- orthorhombic TiHf3N2 (space group Amm2, No. 38), +1% biaxial strain in the (001) plane: DFT (r2SCAN) longest Ti bond length in the first coordination shell 2.117 Å, strain perpendicular to the (001) plane -0.576 %
- HfZrTi2Ge8 (space group Pmm2): DFT (r2SCAN) longest Ti bond length in the first coordination shell 3.004 Å
- monoclinic NbTiSi4 (space group C2/m, No. 12), +1.5% biaxial strain in the (001) plane: DFT (r2SCAN) longest Ti bond length in the first coordination shell 2.898 Å, strain perpendicular to the (001) plane -0.914 %
- orthorhombic Ti2CaO4 (space group Cmcm, No. 63), +1% biaxial strain in the (001) plane: DFT (r2SCAN) longest Ti bond length in the first coordination shell 2.138 Å, strain perpendicular to the (001) plane -0.783 %